{"formula": "trigonal HgAs₂O₆(101̄2) surface", "sg": "P3̄1m, No. 162", "xc": "r²SCAN+rVV10", "semilocal electron affinity χ = E_vac − E_C [eV]": 6.20, "ionization energy (IE) calculated with a semilocal XC functional [eV]": 7.71}
{"formula": "tetragonal Al₂SbAs(100) surface", "sg": "P4̄m2, No. 115", "xc": "r²SCAN+rVV10", "semilocal electron affinity χ = E_vac − E_C [eV]": 4.15, "ionization energy (IE) calculated with a semilocal XC functional [eV]": 5.18}
{"formula": "orthorhombic SrSi₆N₈(110) surface", "sg": "Imm2, No. 44", "xc": "r2SCAN meta-GGA", "semilocal electron affinity χ = E_vac − E_C [eV]": 0.81, "ionization energy (IE) calculated with a semilocal XC functional [eV]": 4.52}
{"formula": "4H-SiC(112̄0) surface", "xc": "r²SCAN+rVV10", "semilocal electron affinity χ = E_vac − E_C [eV]": 3.54, "ionization energy (IE) calculated with a semilocal XC functional [eV]": 6.11, "observed": "SiC (4H, P63mc): electron affinity 3.8 eV (approximate value); SiC (cubic, F-43m): ionisation energy 7 eV (photoemission threshold)"}
{"formula": "monoclinic SbB₃O₆(201̄) surface", "sg": "C2, No. 5", "xc": "r2SCAN meta-GGA", "semilocal electron affinity χ = E_vac − E_C [eV]": 3.17, "ionization energy (IE) calculated with a semilocal XC functional [eV]": 7.73}
{"formula": "rhombohedral TaCu₃TeS₃(101̄1) surface", "sg": "R3m, No. 160", "xc": "r2SCAN meta-GGA", "semilocal electron affinity χ = E_vac − E_C [eV]": 2.80, "ionization energy (IE) calculated with a semilocal XC functional [eV]": 4.60}
{"formula": "monoclinic Sc₂Ti₂O₇ (scandium titanium oxide)", "sg": "C2/m, No. 12", "case": "(111) slab", "xc": "r2SCAN meta-GGA", "remark": "about 0.9 eV more on a face of like energy", "semilocal electron affinity χ = E_vac − E_C [eV]": 2.89, "ionization energy (IE) calculated with a semilocal XC functional [eV]": 7.08}
{"formula": "double perovskite WNiCa₂O₆(010) surface", "xc": "r²SCAN+U+rVV10", "remark": "about 1.5 eV less on a face of like energy", "semilocal electron affinity χ = E_vac − E_C [eV]": 3.46, "ionization energy (IE) calculated with a semilocal XC functional [eV]": 6.83}
{"formula": "inverse spinel SnZn₂O₄(101) surface", "sg": "Imma, No. 74", "xc": "r²SCAN+rVV10", "remark": "about 1.4 eV more on a face of like energy", "semilocal electron affinity χ = E_vac − E_C [eV]": 3.66, "ionization energy (IE) calculated with a semilocal XC functional [eV]": 5.21, "observed": "SnZn2O4 (Fd-3m): electron affinity 4.1 eV, ionisation energy 7.94 eV"}
{"formula": "monoclinic BaSe₂C₂N₂(001) surface", "sg": "C2/c, No. 15", "xc": "r2SCAN meta-GGA", "semilocal electron affinity χ = E_vac − E_C [eV]": 2.78, "ionization energy (IE) calculated with a semilocal XC functional [eV]": 6.68}
{"formula": "orthorhombic K₂DyCl₅ (potassium dysprosium chloride)", "sg": "Pnma, No. 62", "case": "(011) slab", "xc": "r²SCAN+rVV10", "remark": "about 0.7 eV more on a face of like energy; 4f levels left out", "semilocal electron affinity χ = E_vac − E_C [eV]": 1.40, "ionization energy (IE) calculated with a semilocal XC functional [eV]": 6.89}
{"formula": "monoclinic SnZnSbP(110) surface", "sg": "Cc, No. 9", "xc": "r²SCAN+rVV10", "remark": "from the mean of two faces 0.4 eV apart; about 0.4 eV more on a face of like energy; a learned potential puts a cut that couldn't be used 0.05 J/m² lower", "semilocal electron affinity χ = E_vac − E_C [eV]": 3.83, "ionization energy (IE) calculated with a semilocal XC functional [eV]": 4.42}